Computed values

Zr$_{2}$Fe$_{5}$B$_{4}$ [Fmmm] / r²SCAN / stiffness matrix element C$_{11}$ 379 GPa / stiffness matrix element C$_{12}$ 132 GPa / stiffness matrix element C$_{13}$ 115 GPa / stiffness matrix element C$_{22}$ 202 GPa / stiffness matrix element C$_{23}$ 179 GPa / stiffness matrix element C$_{33}$ 299 GPa
Zr$_{2}$RhIn [P4/mmm] / r²SCAN / Im ε$_{inter}$ at ħω = 0.5 eV 39 / Im ε$_{inter}$ at ħω = 0.75 eV 40 / Im ε$_{inter}$ at ħω = 1 eV 44 / Im ε$_{inter}$ at ħω = 1.25 eV 34 / Im ε$_{inter}$ at ħω = 1.5 eV 26 / Im ε$_{inter}$ at ħω = 2 eV 19
CrRh [Pmma] / r²SCAN / average volume per atom 13.5 Å^3/atom
CsNpSeS [P$\bar{3}$m1], 237Np Mössbauer spectrum / r2SCAN+rVV10 / average isomer shift relative to NpAl$_{2}$ 23 mm/s
MgPdCuSi [F$\bar{4}$3m] / r²SCAN / Im ε$_{inter}$ at ħω = 3 eV 14 / Im ε$_{inter}$ at ħω = 5 eV 6.1
Sc$_{4}$PtZn$_{3}$ [Pmmm] / r²SCAN / Im ε$_{inter}$ at ħω = 0.5 eV 70 / Im ε$_{inter}$ at ħω = 0.75 eV 30 / Im ε$_{inter}$ at ħω = 1 eV 18 / Im ε$_{inter}$ at ħω = 1.25 eV 17 / Im ε$_{inter}$ at ħω = 1.5 eV 19 / Im ε$_{inter}$ at ħω = 2 eV 15
BaRh$_{5}$P$_{3}$ [Cmcm] / r²SCAN / Im ε$_{inter}$ at ħω = 3 eV 14 / Im ε$_{inter}$ at ħω = 5 eV 5.9
MnZn2Al [P4/mmm] / r²SCAN / average QTAIM charge of Mn 0.05 e / average QTAIM charge of Zn -0.43 e / average QTAIM charge of Al 0.80 e